(101) surface of α-cristobalite SiO₂ with a single-silanol density of 4.9 nm⁻², etch step (*O)3Si(CH3) + H2O(g) → (*O)2Si(CH3)(OH) + *OH (H2O breaking the Si-O back bond), computational cell spanning 1.63 nm² in the surface plane by r2SCAN+rVV10 (remark: not checked against measurements) -> adsorption energy before reaction (negative if bound) -0.72 eV